| Compound | Symmetry | System | Method | Density of electronic states g(E) within roughly 0.4 eV on either side of the Fermi level [states/eV per atom] |
|---|---|---|---|---|
| Sr2Au | I4/mcm | - | DFT-r2SCAN | 0.746 |
| ZrInSb$_{2}$ | Amm2 | substitutional Y impurity at the Zr site (Y$_\text{Zr}$), 1 in 6 | HISS | 0.278 |